r²SCAN+rVV10 predicts that an O atom (bonded to C, and to Hf of the surface; accepting an H bond from O) of intact adsorbed hexafluoroacetylacetone (enol) on hydroxylated (001) face of monoclinic-phase HfO2 bearing 7.6 bridging OH groups per square nanometer (coverage 0.95 per nm²) (remark: at best metastable, as a reacted form is lower) has a d(O–C) of 1.31 Å, a d(O–Hf_surf) of 2.18 Å, a H···A contact length of the accepted hydrogen bond (D = O) of 2.14 Å and a vertical offset Δz from the highest non-H atom of the pre-adsorption surface of 1.0 Å.
RPBE at r²SCAN's lattice gives the Sc_Si–O_i complex in 4H-SiC (4H polytype, charge +1, C1 but nearly Cs symmetry) (remark: the ground state's spin is unsure) an O-C bond distance at the defect site of 1.377 Å.
r²SCAN+rVV10 predicts that an O atom (in C7H17HfN2O2; bonded to C and Hf; one of 2 alike) of the adsorbed product of the step O-Hf(NEtMe)3* + HCOOH → O-Hf(NEtMe)2(O2CH)* + HNEtMe (earlier: Hf(NEtMe)4 binds at O-H and loses NEtMe as HNEtMe) on low-cristobalite SiO2 (101) facet terminated by single silanols at 4.9/nm² (coverage 0.61 per nm²) (remark: the product may have lower forms) has a d(O–C) of 1.27 Å, a d(O–Hf) of 2.23 Å and a vertical offset Δz from the highest non-H atom of the pre-adsorption surface of 2.8 Å.
r²SCAN+rVV10 gives an O atom (bonded to C; one of 4 alike) of intact adsorbed Mo(CO)6 on bare Cu(100) (coverage 0.99 per nm²) (remark: at best metastable, as a reacted form is lower) a d(O–C) of 1.15 Å and a vertical offset Δz from the highest non-H atom of the pre-adsorption surface of 2.9 Å.